* Wulff-shaped particle of θ (C2/m) Al2O3, bare, from bulk and surface energies alone: r2SCAN+rVV10 (remark: this method missed its lab check) equivalent sphere diameter below which it is more stable than the α (corundum, R-3c) phase (at that phase's density) 3.7 nm